Calculated properties

BaSrCd4N4 (C2/m) by DFT-HSE06 -> calculated E_gap 0.6 eV
Rb2K2Ag2AsP (Pm) by N12 -> calculated E_gap 1.2 eV